We ran vdW-DF2 on tetragonal Ca3S4Sr (space group P4/mmm) and found that its ΔE_f is -2.56 eV per atom.

We ran r²SCAN+SOC on trigonal CNNb2Ta2 (space group P-3m1) (at the lattice parameters of Ta2Mo2CN) and found that its theoretical band gap is 0.00 eV.

We ran r²SCAN on LiLa2AuO2S2 (space group P-4m2) and found that its theoretical density is 6.636 g cm⁻³, its average distance from each atom to its closest neighbor is 2.467 angstrom, its a-axis length is 4.055 angstrom, its c is 8.793 angstrom and its mean distance between the sulfur site and the 4 closest atoms is 2.560 angstrom.

When monoclinic GeKMg3P4Rb (space group P2) is calculated with rSCAN (remark: doubtful: it includes the strain energy of another functional's geometry), the Rb2Mg3GeP4–K2Mg3GeP4 mixing energy (C222 endmembers as reference) is 0.465 meV/atom.